Calculated properties

## Fe-Co-Pt-Ni compound Fe3Co2Pt7Ni2 in P4/mmm, no. 123
PET-OMat-S (machine-learned potential) results
bulk modulus B: 167 GPa

## potassium vanadium selenide (KVSe2) in P6_3/mmc, no. 194
PBEsol results
theoretical smallest direct gap: 0.665 eV

## Sr-Pd-Zn compound Sr4PdZn3 in Pmm2, no. 25, neutral Sr vacancy defect (VSr) (next to 4 Pd, 6 Sr and 3 Zn), 32-atom host supercell
vdW-DF-C09 results
density of electronic states g(E) within roughly 0.4 eV on either side of the Fermi level: 0.622 states/eV per atom

## scandium selenide (Sc2Se3) in P-3m1, no. 164, ultrathin sheet, N = 2 layers
SCAN+rVV10 results
ionization energy: 6.67 eV